Simulation summary

When Mn2Fe3In3 [Immm] is calculated with DFT (r2SCAN), the calculated VBM–CBM gap is 0.00 eV.
We ran DFT (r2SCAN) on C14 Laves phase NbFe2 [P63/mmc] and found that its enthalpy of formation is -0.03 eV atom⁻¹. Experiment gives it a formation enthalpy of -61.4 kJ/mol (C14).
We ran DFT (r2SCAN) on Ca2Rh3Si5 [C2/c] and found that its unscreened plasma frequency ωp from the r²SCAN functional is 1.95 eV, its electrical resistivity of a square nanowire 8 nm wide at 300 K (r2SCAN) is 138.0 μΩ·cm, its r2SCAN electron-phonon resistivity at 77 K in the Ziman approximation is 14.42 μΩ·cm, its Drude momentum relaxation time at T = 300 K calculated with r²SCAN is 12.0 fs, its r2SCAN phonon-limited TCR at 300 K is 0.380 % per K and its resistivity ratio of the least conductive to the most conductive direction at the r2SCAN level is 1.82.
When NbS [P-6m2] is calculated with DFT (PBEsol), the net magnetization is 0.00 μ_B/atom.